With hybrid DFT (HSE06), we obtain for the (101) surface of BeZnSn2As4 (I-4) (ending in half a plane of Zn over As, from the bulk band edges) an electron affinity χ of 3.9 eV. With hybrid DFT (HSE06), we obtain for a (100)-oriented ordered Ba0.5Sr0.5AgSeF surface (P4mm) (outermost layer BaAgSeF, subsurface SrAgSeF, from the bulk band edges) an electron affinity χ of 2.1 eV. Calculations on a (10-1)-oriented BaAu2(SO4)4 surface (C2/m) (outermost layer 2 O, subsurface 2 O and S2O2, from the bulk band edges) with DFT (r2SCAN) yield an electron affinity χ of 6.0 eV. Calculations on the (100) surface of BiMnO(AsO4) (P-1) (ending in BiO over O, from the bulk band edges) with hybrid DFT (HSE06) yield an electron affinity χ of 2.0 eV. Calculations on the (20-1) surface of Mg2ZrO4 (C2/m) (ending in O over Mg, from the bulk band edges) with DFT (r2SCAN) yield an electron affinity χ of 1.4 eV. With hybrid DFT (HSE06), we obtain for a (13-3)-oriented Ba9La2S12 surface (C2/m) (outermost layer 2 S, subsurface Ba9La2S8, from the bulk band edges) an electron affinity χ of 2.0 eV. With hybrid DFT (HSE06), we obtain for the (102) surface of Ag2InGaSe4 (I-4) (ending in Se over Ag2InGaSe2, from the bulk band edges) an electron affinity χ of 4.8 eV. Calculations on a (001)-oriented ordered BaTe0.2Se0.8 surface (Immm) (outermost layer a half-occupied layer of BaTe, subsurface Se, from the bulk band edges) with hybrid DFT (HSE06) yield an electron affinity χ of 2.7 eV. With r²SCAN+U, we obtain for a (101)-oriented Ba2MnTaO6 surface (I4/mmm) (outermost layer a half-occupied layer of Mn, subsurface BaO2, from the bulk band edges) an electron affinity χ of 2.8 eV. Calculations on a (02-21)-oriented Ba3CaPdO6 surface (R-3c) (outermost layer O, subsurface O and Ba, from the bulk band edges) with hybrid DFT (HSE06) yield an electron affinity χ of 1.7 eV. With DFT (r2SCAN), we obtain for a (001)-oriented Al2GeS surface (I-42d) (outermost layer a half-occupied layer of Al, subsurface GeS, from the bulk band edges) an electron affinity χ of 4.4 eV. With DFT (r2SCAN), we obtain for a (91-1)-oriented KCr5S8 surface (C2/m) (outermost layer KCr5S8, subsurface KCr5S8, from the bulk band edges) an electron affinity χ of 4.0 eV. Calculations on a (010)-oriented Ag2MgF8 surface (P21/c) (outermost layer F, subsurface a half-occupied layer of F, AgF, a half-occupied layer of F and Mg, from the bulk band edges) with hybrid DFT (HSE06) yield an electron affinity χ of 7.5 eV. With hybrid DFT (HSE06), we obtain for the (001) surface of GaVO4 (C2/m) (ending in 2 O over GaO, from the bulk band edges) an electron affinity χ of 4.4 eV. With hybrid DFT (HSE06), we obtain for a (001)-oriented CuInSiTe4 surface (I-4) (outermost layer 2 Te, subsurface CuIn, from the bulk band edges) an electron affinity χ of 3.7 eV. With hybrid DFT (HSE06), we obtain for a (101)-oriented AgPd(SO4)2 surface (C2/m) (outermost layer 4 O, subsurface S, from the bulk band edges) an electron affinity χ of 6.9 eV. With hybrid DFT (HSE06), we obtain for the (210) surface of Al4Sb3As (P-43m) (ending in half a plane of Al over 2 Sb, from the bulk band edges) an electron affinity χ of 3.8 eV. With DFT (r2SCAN), we obtain for a (010)-oriented CdSO4 surface (Cmcm) (outermost layer 2 O, subsurface S, from the bulk band edges) an electron affinity χ of 4.8 eV. With r²SCAN+rVV10, we obtain for a (011)-oriented C5H6N3NaO7 surface (P21/m) (outermost layer a half-occupied layer of H, subsurface O, a half-occupied layer of H and Na, from the bulk band edges) an electron affinity χ of 3.8 eV. With hybrid DFT (HSE06), we obtain for the (001) surface of SrAlNbO5 (C2/c) (ending in half a plane of SrAlO over O, from the bulk band edges) an electron affinity χ of 2.5 eV. With r²SCAN+U, we obtain for a (110)-oriented MgTi2O4 surface (I41/a) (outermost layer a half-occupied layer of Mg, subsurface O, from the bulk band edges) an electron affinity χ of 3.1 eV. With hybrid DFT (HSE06), we obtain for a (011)-oriented ordered Sn0.25Ge0.75O2 surface (Immm) (outermost layer 2 O, subsurface 2 Ge, from the bulk band edges) an electron affinity χ of 6.1 eV. With hybrid DFT (HSE06), we obtain for a (110)-oriented Ga2AlVO6 surface (C2/c) (outermost layer O, subsurface V, from the bulk band edges) an electron affinity χ of 3.3 eV. Calculations on a (01-12)-oriented Ba2LaFe3O9 surface (P-3m1) (outermost layer a half-occupied layer of O, subsurface BaFeO and 2 O, from the bulk band edges) with DFT (r2SCAN) yield an electron affinity χ of 4.5 eV. Calculations on a (11-20)-oriented Cu3TeS3Cl surface (R3m) (outermost layer CuTeSCl, subsurface Cu, from the bulk band edges) with DFT (r2SCAN) yield an electron affinity χ of 4.5 eV. With DFT (r2SCAN), we obtain for the (21-34) surface of In6IrO12 (R-3) (ending in O over In6IrO10, from the bulk band edges) an electron affinity χ of 5.5 eV. With hybrid DFT (HSE06), we obtain for a (110)-oriented Ga2SnTe surface (I-42d) (outermost layer Ga2SnTe, subsurface Ga2SnTe, from the bulk band edges) an electron affinity χ of 4.0 eV. With DFT (r2SCAN), we obtain for a (100)-oriented Mg6TiO8 surface (Fm-3m) (outermost layer O, subsurface Mg4O2, from the bulk band edges) an electron affinity χ of 1.7 eV. With hybrid DFT (HSE06), we obtain for a (100)-oriented ordered BeGeAs0.5P1.5 surface (C2) (outermost layer a half-occupied layer of P, subsurface BeGe, from the bulk band edges) an electron affinity χ of 4.4 eV. With DFT (r2SCAN), we obtain for the (11-20) surface of BiGaTeO6 (P312) (ending in half a plane of O over half a plane of O and O, from the bulk band edges) an electron affinity χ of 3.9 eV. With hybrid DFT (HSE06), we obtain for a (001)-oriented C12H10N2O4SZn surface (C2/c) (outermost layer O, subsurface O and ZnS, from the bulk band edges) an electron affinity χ of 4.8 eV. With hybrid DFT (HSE06), we obtain for the (120) surface of Li2ZnSiO4 (Pmn21) (ending in Li over O, Zn, half a plane of O and LiO, from the bulk band edges) an electron affinity χ of 1.2 eV.